Computed values

wurtzite LiF (P63mc), +2% biaxial strain in the (11-20) plane by PBEsol => strain-induced change in total energy 1.310 meV/atom, direction-averaged in-plane stress σip (positive for tension) 1.563 GPa
rhombohedral Al1 In1 N1 Sb1 (R3m), +1% (0001) biaxial strain by MACE-MPA-0 (machine-learned potential) => strain-induced change in total energy 1.086 meV/atom, direction-averaged in-plane stress σip (positive for tension) 0.778 GPa
trigonal Cd1 H2 O2 (P3̄m1), under uniaxial strain of -1.5% in the [0001] direction by PBE+D3(BJ) => strain-induced change in total energy 0.527 meV/atom, uniaxial normal stress (compression negative) -0.758 GPa
spinel ZnIn2O4 (Fd-3m), +1% uniaxial strain along [111] by PBE => strain-induced change in total energy 0.667 meV/atom, uniaxial normal stress (compression negative) 1.760 GPa
perovskite KZnF₃ (Pm3̄m), under uniaxial strain of +2% in the [001] direction by PET-OMat-S (machine-learned potential) => strain-induced change in total energy 1.442 meV/atom, uniaxial normal stress (compression negative) 1.618 GPa
tetragonal Al2 B3 Sb5 (I4̄m2), -0.5% (001) biaxial strain by CHGNet 0.3.0 (machine-learned potential) (remark: doubtful: it relaxed to a cell whose proportions differ from the given one's by over 8%) => strain-induced change in total energy 0.148 meV/atom, direction-averaged in-plane stress σip (positive for tension) -0.151 GPa
tetragonal ordered SrHf₀.₅Zr₀.₅O₃ (P4/mcc), +1.5% biaxial strain parallel to (001), zero out-of-plane strain by SevenNet-l3i5 (machine-learned potential) => strain-induced change in total energy 6.309 meV/atom, direction-averaged in-plane stress σip (positive for tension) 4.614 GPa
tetragonal ordered Sc₀.₈In₀.₂N (I4/m), +2% (001) biaxial strain by r2SCAN => strain-induced change in total energy 10.62 meV/atom, direction-averaged in-plane stress σip (positive for tension) 7.226 GPa